{"compound": "AlOF", "space_group": "P41212", "method": "r2SCAN + SOC", "spin splitting of the valence band [meV]": 0.00, "energy separation of the spin-split conduction bands [meV]": 0.00}
{"compound": "Fe2Pd9In", "space_group": "P4/mmm", "method": "r2SCAN", "plasma frequency ω_p [eV]": 4.30, "RMS Fermi velocity [×10⁵ m/s]": 4.50, "interconnect figure of merit ρλ [×10⁻¹⁶ Ω m²]": 15.4, "minimum plasma frequency [eV]": 4.06, "largest principal value of ω_p [eV]": 4.41, "figure of merit ρλ along the optimal transport axis [×10⁻¹⁶ Ω m²]": 14.2}